Compound, Space group, Theory, Remark, Formation energy from the elements [eV per atom]
MoCu2Ni, P4/mmm, SOGGA, -, 0.40
Cu3TaS2Te2, Cmm2, r²SCAN, -, -0.53
Cu3AgGe2S4Te2, P1, GGA-PBEsol, -, -0.23
Ta4Ge3P, C2, OFR2, -, -0.26
TlAsS2, R3m, MACE-MPA-0 (machine-learned potential), -, -0.18
Pb3HgSTe3, R3m, PET-MAD-S 1.6 (machine-learned potential), -, -0.43
Na2YInO4, P2/m, optB86b-vdW, -, -2.41
AcGaF6, R-3m, PET-MAD-S 1.6+D3(BJ) (machine-learned potential), -, -3.76
Al2BP2As, P3m1, PET-MAD-S 1.6+D3(BJ) (machine-learned potential), -, -0.39
Au7Sn, Fm-3m, rVV10, -, -0.01
CsAgF2, R-3m, DFT-LDA, -, -1.84
Zr2AgZn6, P6/mmm, rev-vdW-DF2, doubtful: it includes the strain energy of another functional's geometry, -0.20